First-principles data

crystal, symmetry, case, method, remark, result
"dried a-SiO2 with strained, exposed Si atoms and 1.4 free OH groups per nm²", -, "Cl atom (in Cl3Si; bonded to Si; accepting an H bond from O; one of 3 alike) of reacted SiCl4 (split into Cl3Si (on O) and Cl (on Si)), adsorbed at an areal density of 0.69/nm²", r2SCAN on r2SCAN+rVV10 geometries, "one small patch, and a learned potential made the glass; the surface is metastable, as it has a lower form; other products may be lower", "Bader charge of Cl (ground state) -0.73 e; Bader charge of Cl (with the core hole, counting its charge) 0.04 e; adsorbate's gain of Bader electrons with the core hole (which overstates the charge transfer) 0.10; range of the initial-state Cl 2p3/2 shifts over the like atoms (highest less lowest) 0.08 eV"
"Mo(110) slab, initially bare, with Br surface coverage of 10.7 atoms per square nanometre", -, "periodic surface cell, 0.84 nm² in area", r2SCAN+rVV10, -, mean Bader charge before the modification (surface Mo bonded to 2 Br of the added atoms) -0.07 e; mean Bader charge after the modification (surface Mo bonded to 2 Br of the added atoms) 0.30 e; mean length of the intact back bonds to Mo before the modification (surface Mo bonded to 2 Br of the added atoms) 2.695 Å; mean length of the intact back bonds to Mo after the modification (surface Mo bonded to 2 Br of the added atoms) 2.711 Å
am-InGaZnO4, -, "O atom (bonded to 3 In and 1 Zn; 2.64 Å from the defect) at an O vacancy (charge 0; the missing O was bonded to 3 In and 1 Zn; nearest metals Zn at 1.6 Å, In at 2.0 Å, In at 2.3 Å, In at 2.5 Å and Zn at 3.0 Å)", r²SCAN, not checked against measurements; a learned potential made the glass; with the core hole its sign may differ, initial-state O 1s binding-energy shift (relative to its element's mean in the defect-free film) 0.23 eV; initial-state O 1s binding-energy shift (relative to the same atom without the defect) 0.14 eV
"EtOH adsorbed on chlorinated rutile TiO2(110), with 2.6 terminal Cl and 2.6 bridging Cl per nm²", -, "coverage 0.87 × 10¹⁴ cm⁻², molecular state", rev-vdW-DF2//r2SCAN+rVV10, not checked against measurements; depends on the slab's thickness, adsorption energy (negative if bound) -1.42 eV
amorphous In-Ga-Zn oxide (In:Ga:Zn = 1:3:2), -, "O atom (bonded to 2 In and 1 Ga at 1.86 to 2.27 Å), defect-free, quenched sample 5", LAK on r2SCAN geometries, such values missed their lab check; a learned potential made the glass, quadrupole coupling C_Q of ¹⁷O 4.10 MHz
diamond cubic silicon, -, "substitutional Ru dopant, 1 × 10²⁰ neutral defects per cubic centimeter", PBEsol (partly with r2SCAN force constants) + T-matrix and Boltzmann transport, "the same calculation in r2SCAN missed its lab check; from a small supercell, whose images affect the defect strongly", mean phonon-defect scattering rate from the mass change alone (1 THz) 0.26 ns⁻¹; mean phonon-defect scattering rate from the mass change alone (1.5 THz) 1.8 ns⁻¹; mean phonon-defect scattering rate from the mass change alone (2 THz) 10 ns⁻¹; mean phonon-defect scattering rate from the mass change alone (3 THz) 170 ns⁻¹; mean phonon-defect scattering rate from the mass change alone (4 THz) 54 ns⁻¹; mean phonon-defect scattering rate from the mass change alone (6 THz) 45 ns⁻¹
dissociation of adsorbed SiH3I into adsorbed SiH3 and I on the Si-terminated (111) surface of C54-phase TiSi2 with 15.4 preadsorbed Si atoms per nm², -, slab area 1.36 × 10⁻¹⁴ cm² per cell, r2SCAN+rVV10//rev-vdW-DF2, the same calculation in rev-vdW-DF2 missed its lab check on clean surfaces' barriers; the surface itself rearranges; the layer is metastable; the clean surface's value is doubtful, "energy of the transition state less that on the clean surface, both relative to the gas -0.04 eV"
rhodium aluminide (RhAl), Pm-3m, "unsupported (110) film with a thickness of 1.05 nm, made, 5 atomic layers thick, [1-10] transport direction, T = 300 K", r²SCAN, not checked against measurements, ballistic conductance per width 5.26 G₀/nm; ballistic conductance per cross-sectional area 0.387 ×10¹⁵ S/m²; ratio to the bulk's ballistic conductance per area 0.941; ratio to the bulk's conductivity (at the same constant relaxation time) 0.823
atomic Br adsorbed on N/Ti-terminated TiN(100), -, -, detailed balance with unit sticking on optB88-vdW//rev-vdW-DF2, the same calculation in rev-vdW-DF2 missed its lab check on binding energies, log10 of the desorption rate constant in s⁻¹ (200 °C) -23.6; log10 of the desorption rate constant in s⁻¹ (300 °C) -17.1; log10 of the desorption rate constant in s⁻¹ (400 °C) -12.5
an isolated pair of neutral Pd and Ba atoms, -, "lowest electronic state found, spin-unrestricted", scalar-relativistic r2SCAN, -, expectation value of S² (1.4 Å apart) 0.00; expectation value of S² (1.5 Å apart) 0.00; expectation value of S² (1.6 Å apart) 0.00; expectation value of S² (1.8 Å apart) 0.00; expectation value of S² (2 Å apart) 0.00; expectation value of S² (2.2 Å apart) 0.00
"XeF2 on m-HfO2(-111) bearing 2.3 singly coordinated OH, 2.3 bridging OH and 2.3 molecular H2O per nm²", -, "coverage 0.76 per nm², reacted: split into Xe (unbound) and 2 × F (on Hf), 2 Xe-F bonds opened", ωB97M-V//r2SCAN+rVV10, not checked against measurements; other products may be lower, reactive adsorption energy from the gas (negative if exothermic) -3.09 eV
gas-phase ion-pair formation e⁻ + ZrCpCl → ZrCl⁺ + Cp⁻ + e⁻, -, -, CCSD(T)//ωB97X-D3(BJ), not checked against measurements, thermochemical threshold energy at 0 K 9.88 eV
Si at the Σ3 (112)[1-10] symmetric tilt grain boundary in fcc Cu, -, one solute atom per 0.63 nm², r²SCAN, this method missed its lab check, segregation energy from a substitutional site in bulk Cu (negative if bound) (most stable site) -0.16 eV
"In-Ga-Zn oxide (amorphous, 1:2:1 metal atomic ratio)", -, "O atom (bonded to 2 Ga and 1 Zn; 3.80 Å from the defect) at interstitial H (charge -1; as H on metal; nearest metals Ga at 1.5 Å, Ga at 2.7 Å, In at 2.8 Å, Ga at 3.0 Å and Ga at 3.0 Å)", r²SCAN, such values missed their lab check; a learned potential made the glass; usually not the lowest form at this charge; includes a lasting rearrangement of the glass, quadrupole coupling C_Q of ¹⁷O 5.65 MHz; field-gradient asymmetry η 0.43
CH3NH2 adspecies on the Si termination of Mo3Si(110), -, -, r2SCAN+rVV10//rev-vdW-DF2, the same calculation in rev-vdW-DF2 missed its lab check, "adsorption energy (negative if bound) -1.37 eV; formation energy (against CH4(g), NH3(g) and H2(g)) -0.22 eV"
clean Si(001)-2×1, -, "reaction PH3(g) → PH2* + H* (dissociative adsorption; PH2 goes to the Si atom and H to the Sn atom) at the two atoms of one dimer (bare Si and bare Sn), 2.36 nm² cell", transition-state theory on HSE06-D3(BJ)//r2SCAN+rVV10, r2SCAN+rVV10 missed its lab check on barriers, "log10 of the rate constant of crossing the barrier in s⁻¹ (from the adsorbed state, 1000 °C) 7.9"
"In-Ga-Zn oxide (amorphous, 2:1:1 metal atomic ratio)", -, "O atom (neighbours In at 2.05 Å (which has 5 O), In at 2.09 Å (6 O), In at 2.29 Å (4 O); 2.26 Å from the defect) at an O vacancy holding one H (charge -1; as H on metal; the missing O was bonded to 3 In and 1 Zn; nearest metals Ga at 1.6 Å, In at 1.7 Å, In at 2.4 Å, Zn at 3.0 Å and In at 3.6 Å)", LAK ΔSCF on r2SCAN geometries, "not checked against measurements; a learned potential made the glass; metals trap two of the electrons, and in HSE06 such forms are almost never as stable as charge +1; without the cell's charged background, about 0.2 eV higher per unit of positive charge", core-level O 1s binding-energy shift (relative to its element's mean in the defect-free film) -1.01 eV
"thermal atomic layer deposition of Ir on Ir(111) using IrH(CO)4, NH3 and H2, pulsed in that order", -, "doses: 10 Pa for 2 s then 100 Pa for 10 s then 100 Pa for 10 s, with 5 s purges", a mean-field microkinetic model on RPBE//rev-vdW-DF2 (worse than guessing on published processes), "this model missed its lab check; the model has no sink for the precursor's carbon, so any that stays limits growth", lowest temperature of the ALD window (scanned from 50 to 400 °C) 50 °C
a free-standing (110) film of 2 cation layers cut from tetragonal (P42/nmc) ZrO2, -, "indexed on a 3.6 × 3.6 × 5.2 Å cell, with 2 × (O replaced by 2 F) on each face per 26 Å² cell", PBEsol on r2SCAN+rVV10 geometries, "not checked against measurements; the film left that phase as it relaxed, and what it became depends on the search", "excess energy per surface area (mean of both faces, relative to the crystal and free HF and H2O at 0 K) -1.359 J/m²; energy relative to the bulk monoclinic (P21/c) phase and free HF and H2O at 0 K -1043.6 meV per cation; magnitude of the difference between its faces' vacuum levels 0.00 eV"
4H-silicon carbide, -, "Sb at the C position, 4H, hexagonal carbon site, +1 charge state, defect density 1e20 cm⁻³, electron-phonon scattering neglected, isotropic average", PBEsol (partly with r2SCAN force constants) + T-matrix and Boltzmann transport, "the same calculation in r2SCAN missed its lab check on dopants that give free carriers; from a small supercell, whose images affect the defect strongly", lattice thermal conductivity at 300 K (with only the defect's mass change) 148 W/(m K)
a free-standing (001) film of 6 cation layers cut from monoclinic (P21/c) Hf0.5Zr0.5O2, -, "Hf and Zr in alternate planes, with 2 × (O replaced by NH) on each face per 27 Å² cell", HSE06 on r2SCAN+rVV10 geometries, this method missed its lab check; sensitive to the arrangement of H; the k-mesh can miss a band edge, "ionisation energy (from the bulk band edge, face with the higher vacuum level) 6.87 eV; ionisation energy (from the bulk band edge, face with the lower vacuum level) 6.43 eV"
clean Pt(111), -, "reaction [C6H15O3Si]* + Ru(tmm)(CO)3 → [C6H15O3Si]Ru(tmm)(CO)2* + CO (Ru(tmm)(CO)3 = tricarbonyl(trimethylenemethane)ruthenium) at a full inhibitor layer of trimethoxy(propyl)silane (bound by Si(nPr)(OMe)3 → SiC6H15O3* + ½ H2; 1.8 per nm²), 1.67 nm² of surface per supercell", r2SCAN+rVV10, an unconfirmed saddle, reacting Ru-O distance at the transition state 2.67 Å; reacting Ru-C distance at the transition state 2.70 Å
perovskite BaTiO3 with 1 Ga and 1 Nb both substituting for Ti per 8 formula units, -, "most stable ordering identified (Cm), optimized at zero stress", PBEsol, not checked against measurements, "lowest zone-center optical phonon (40-atom cell, no LO-TO splitting) 97 cm-1; highest zone-center optical phonon (40-atom cell, no LO-TO splitting) 787 cm-1"
crystalline GaAs (F-43m) containing 6.25 Cd_Ga impurities per hundred Ga sites (1.4×10²¹ cm⁻³), -, "periodically repeated neutral dopants, lattice constants fixed at the undoped r2SCAN values, no SOC", TASK on r2SCAN geometries, not checked against measurements, number of free holes per dopant 1